First-principles data

4H-SiC, Rh at the Si position (Rh(Si)), at the 2b Wyckoff position with 4 C nearest neighbours, average distance 1.89 Å by DD-RSH-CAM => shortest Rh–C bond length, q = -2 2.07 Å, rhodium displacement from the lattice site in the -2 charge state 0.01 Å